Computed values

Q: What does PBE give for Hf2GeO6 [P-3m1, No. 164]?
A: The hole mass (harmonic mean over directions) is 0.967 m_e.

Q: What does PBEsol give for Ag6InSn [P4/mmm, No. 123] (-1.5% (001) biaxial strain) (remark: doubtful)?
A: The energy relative to the unstrained cell is 1.309 meV/atom.

Task: estimate the PBEsol result for LaAs3O9 [C2221, No. 20] (lattice fixed to that of LaP3O9) (remark: doubtful).
Answer: hole mass (harmonic mean over directions) 2.925 m_e

Q: What does vdW-DF-cx give for ordered InP0.25As0.5Sb0.25 [Amm2, No. 38] (remark: doubtful: it includes the strain energy of another functional's geometry)?
A: The formation energy is -0.13 eV/atom.

Q: What does HSE06@PBE give for ordered K1.5Li1.5P0.5As0.5 [R3m, No. 160] (+1.6% (0001) biaxial strain)?
A: The theoretical band gap is 1.70 eV.

Q: What does PBEsol give for ZrSi2C3 [P63mc]?
A: The theoretical smallest direct gap is 0.598 eV.

Q: What does PBEsol give for CoSe [P63/mmc, No. 194]?
A: The lowest optical phonon at the zone centre (negative if imaginary) is 99.77 cm⁻¹.

Task: estimate the r²SCAN result for ordered Ga0.5Al0.5P [P3m1, No. 156].
Answer: volume 20.4 Å³/atom

Task: estimate the r²SCAN result for rhodochrosite (MnCO3) [R-3c, No. 167].
Answer: mean electron effective mass 1.36 m_e

Task: estimate the PBE result for TiSiO4 [Imm2, No. 44] (P = 7.5 GPa).
Answer: mean electron effective mass 3.09 m_e

Task: estimate the PET-OMat-S (machine-learned potential) result for IrNiSi4 [R-3m, No. 166].
Answer: formation energy -0.41 eV/atom

Task: estimate the r²SCAN result for CdIn2GeO6 [P-6m2, No. 187].
Answer: volume 13.1 Å³/atom

Q: What does AM05 give for HfNbCSi [R3m]?
A: The density of states within about 0.2 eV of the Fermi level is 0.733 states/eV per atom and the mean Fermi velocity is 3.290 10⁵ m/s.

Q: What does PBEsol give for CrMn2Ni3P3 [Amm2]?
A: The lattice constant a is 3.438 Å, the lattice constant b is 9.919 Å, the lattice constant c is 5.830 Å, the density is 7.197 g/cm³, the mean distance to the nearest neighbour is 2.230 Å and the shortest distance from Mn to its first shell of neighbours is 2.308 Å.

Task: estimate the PBE result for BaCuCoAs2 [I-4m2] (-1% biaxial strain in the (001) plane).
Answer: density of states within about 0.2 eV of the Fermi level 0.840 states/eV per atom, spin polarisation near the Fermi level -20.93 %, largest spin moment on one atom 0.673 μB, energy relative to the unstrained cell 1.078 meV/atom and mean in-plane stress, positive in tension -0.775 GPa

Task: estimate the LDA result for ZrTi2Cr2N5 [R3m, No. 160] (remark: doubtful: it includes the strain energy of another functional's geometry).
Answer: formation energy -1.46 eV/atom